Task: estimate the DFT (PBEsol) result for HfSn2SiO8 (space group P3m1).
Answer: theoretical density 3.092 g/cm^3, avg. NN distance rNN 1.788 Å, a-axis length 5.940 Å, unit-cell edge length c 10.05 Å and ⟨d⟩ from the Hf site to its 4 NNs 1.908 Å

Q: What does DFT (PBEsol) give for dhcp Ag (uniaxial strain ε = -0.75% along [1-100]) (remark: without LO-TO splitting)?
A: The highest-frequency Γ mode without LO–TO splitting is 179 1/cm.

Task: estimate the DFT (PBEsol) result for SnSi2Ge3 (space group Imm2) (under biaxial strain of +2.4% in the (001) plane) (remark: doubtful: the gap is so narrow that the bands may be crossed or inverted).
Answer: theoretical smallest direct gap 0.333 eV

Q: What does DFT-LDA give for AlB7N8 (space group Imm2) (2 GPa)?
A: The atomic volume is 9 Å³/atom.